First-principles data

Hg2BeTe3 (Cmc2_1, no. 36) was studied in r2SCAN+rVV10, where its heat of formation equals -0.25 eV per atom.

Within DFT (PBEsol), diplatinum silicide (Pt2Si) (I4/mmm, no. 139) is found to have a G-modulus of 76 GPa and a tensile modulus of 205 GPa.

Within r2SCAN meta-GGA, the (110) surface of K2HgGeTe4 (I-42m) is found to have a specific surface energy of 0.21 J/m².

The (0 0 1) face of HfPdAu2 (Pmmn, no. 59) was studied in r2SCAN meta-GGA, where its specific surface energy equals 1.46 J/m².